Calculated properties

N12-SX run on monoclinic CsRbLi2ZrSe4 (space group P2, #3) finished: computed band gap = 3.53 eV
hybrid DFT (HSE06) run on HfNbCN (space group Pmma) finished: computed band gap = 0.00 eV
hybrid DFT (HSE06) run on β-Si3N4 (space group P6_3/m, #176), ε_biax = +1.5% in the (0001) plane finished: computed band gap = 5.87 eV [expt.: unstrained Si3N4 (amorphous): band gap 5.0 eV (298 K)]
r2SCAN+D3(BJ) run on rhombohedral ZrS2 (space group R-3m, #166), ε_biax = +1% in the (0001) plane finished: computed band gap = 1.16 eV [expt.: ZrS2 (P-3m1): band gap 1.68 eV (n-type)]
TASK run on trigonal BaSrCa2O2S2 (space group P3m1, #156) finished: computed band gap = 5.27 eV
PBEsol+SOC run on cubic LaPd2 (space group Fd-3m, #227) finished: computed band gap = 0.00 eV
rMGGAC run on half-Heusler TaPtGa, uniaxial [110] strain of +2%, laterally clamped finished: computed band gap = 1.23 eV
HISS run on orthorhombic Ga2O3 (space group Pnma, #62), in the Sc2O3 lattice (remark: doubtful: the cells may differ in a second way, such as a distortion that only some of them made, so their differences needn't come from the stated change) finished: computed band gap = 3.68 eV [expt.: unstrained Ga2O3 (β, monoclinic): band gap 4.6 eV (direct, approximate)]